Simulation summary

formula, symmetry, method, result
Ir4CaB4, "P42/n, no. 86", DFT-r2SCAN, average net Bader charge per Ca atom 1.47 e; average net Bader charge per Ir atom -0.54 e; average net Bader charge per B atom 0.17 e
Mg2CoIrGe2, Ibam, DFT-r2SCAN, average net Bader charge per Mg atom 1.60 e; average net Bader charge per Co atom -0.35 e; average net Bader charge per Ir atom -1.35 e; average net Bader charge per Ge atom -0.75 e
AlNi4U, "F-43m, no. 216", DFT-r2SCAN, average net Bader charge per U atom 1.17 e; average net Bader charge per Ni atom -0.51 e; average net Bader charge per Al atom 0.88 e
ScZnF5, "C2/c, no. 15", DFT-r2SCAN, average net Bader charge per Zn atom 1.55 e; average net Bader charge per Sc atom 2.27 e; average net Bader charge per F atom -0.76 e
In2Ag3SbSe6, "P-3m1, no. 164", DFT-r2SCAN, average net Bader charge per Ag atom 0.42 e; average net Bader charge per In atom 1.19 e; average net Bader charge per Sb atom 0.98 e; average net Bader charge per Se atom -0.77 e
SnZrSb, "P4/nmm, no. 129", DFT-r2SCAN, average net Bader charge per Zr atom 1.43 e; average net Bader charge per Sn atom -0.50 e; average net Bader charge per Sb atom -0.93 e
AgTlRb2Cl6, "P21/c, no. 14", r2SCAN+rVV10, average net Bader charge per Rb atom 0.88 e; average net Bader charge per Tl atom 1.33 e; average net Bader charge per Ag atom 0.69 e; average net Bader charge per Cl atom -0.63 e
In2Y3Ca, "Pmma, no. 51", DFT-r2SCAN, average net Bader charge per Ca atom 1.21 e; average net Bader charge per Y atom 1.25 e; average net Bader charge per In atom -2.49 e
Y5Te4Se, I4/mmm, r2SCAN+rVV10, average net Bader charge per Y atom 1.60 e; average net Bader charge per Te atom -1.56 e; average net Bader charge per Se atom -1.78 e
Zr2PSe2, "R-3m, no. 166", r2SCAN+rVV10, average net Bader charge per Zr atom 1.87 e; average net Bader charge per P atom -1.79 e; average net Bader charge per Se atom -0.97 e
C30H38N6O4, "P-1, no. 2", r2SCAN+rVV10, average net Bader charge per C atom 0.34 e; average net Bader charge per H atom 0.07 e; average net Bader charge per O atom -1.25 e; average net Bader charge per N atom -1.30 e
Cs2NaTlSb2, Ibam, r2SCAN+rVV10, average net Bader charge per Cs atom 0.69 e; average net Bader charge per Na atom 0.80 e; average net Bader charge per Tl atom 0.07 e; average net Bader charge per Sb atom -1.13 e
WUTlO6, "Imma, no. 74", r2SCAN+U, average net Bader charge per Tl atom 0.86 e; average net Bader charge per U atom 2.91 e; average net Bader charge per W atom 3.28 e; average net Bader charge per O atom -1.17 e
Fe5TaHf4, "P4/mmm, no. 123", DFT-r2SCAN, average net Bader charge per Hf atom 1.27 e; average net Bader charge per Ta atom 0.82 e; average net Bader charge per Fe atom -1.18 e
SnO2, Pnma, DFT-r2SCAN, average net Bader charge per Sn atom 2.57 e; average net Bader charge per O atom -1.29 e
YScTa2Ge2, P4mm, DFT-r2SCAN, average net Bader charge per Y atom 1.56 e; average net Bader charge per Sc atom 1.46 e; average net Bader charge per Ta atom 0.36 e; average net Bader charge per Ge atom -1.87 e